Crystal & Symmetry & Case & Functional & Result \\
\hline
(102) MgBeTe$_{2}$ surface & #122 & - & the study of adsorption in HSE06 (starting from r²SCAN+rVV10's structures) & adsorption energy of H by HSE06 1.24 eV \\
HfTiAs & I4/mmm & (001) surface & the study of adsorption in HSE06 (starting from r²SCAN's structures) & adsorption energy of H by HSE06 -0.67 eV; adsorption energy of N by HSE06 -0.73 eV; adsorption energy of H less that of N by HSE06 0.06 eV \\
(120) Pd$_{13}$Sn$_{2}$ surface & #2 & - & the study of adsorption in HSE06 (starting from r²SCAN's structures) & adsorption energy of H by HSE06 -0.77 eV; adsorption energy of CO by HSE06 -2.085 eV; adsorption energy of H less that of CO by HSE06 1.31 eV \\
ZnSiAsP & I212121 & (102) surface & the study of adsorption in HSE06 (starting from r²SCAN+rVV10's structures) & adsorption energy of H by HSE06 -0.52 eV \\
(112) CuAu-ordered GaSb$_{0.5}$As$_{0.5}$ surface & #115 & - & the study of adsorption in HSE06 (starting from r²SCAN's structures) & adsorption energy of H by HSE06 0.60 eV \\
TaW3B4 & Pmm2 & (001) surface & the study of adsorption in HSE06 (starting from r²SCAN's structures) & adsorption energy of H by HSE06 -0.581 eV \\
HfTi4N4 & I4/m & (310) surface & the study of adsorption in HSE06 (starting from r²SCAN's structures) & adsorption energy of H by HSE06 -0.703 eV \\
(110) ordered Ta$_{0.5}$Nb$_{0.5}$ surface & #221 & - & the study of adsorption in HSE06 (starting from r²SCAN's structures) & adsorption energy of H by HSE06 -1.17 eV; adsorption energy of CH3 by HSE06 -0.28 eV; adsorption energy of H less that of CH3 by HSE06 -0.89 eV \\
(110) ZnMo$_{2}$Re$_{2}$S$_{8}$ surface & #44 & - & the study of adsorption in HSE06 (starting from r²SCAN+rVV10's structures) & adsorption energy of H by HSE06 0.17 eV \\
(001) CuGa$_{3}$As$_{2}$Se$_{2}$ surface & #115 & - & the study of adsorption in HSE06 (starting from r²SCAN's structures) & adsorption energy of H by HSE06 1.43 eV \\
ZrTi5N6 & C2/m & (131) surface & the study of adsorption in HSE06 (starting from r²SCAN's structures) & adsorption energy of H by HSE06 -0.15 eV; adsorption energy of OH by HSE06 -1.567 eV; adsorption energy of H less that of OH by HSE06 1.41 eV \\
Pr$_{2}$VO$_{4}$(AsO$_{4}$) & #119 & (100)-oriented surface & the study of adsorption in HSE06 (starting from r²SCAN's structures) & adsorption energy of H by HSE06 -0.24 eV \\